We ran DFT (PBEsol) on NaLuAg2Cl6 (R3) (at 6 GPa) and found that its volume is 21.2 Å³/atom.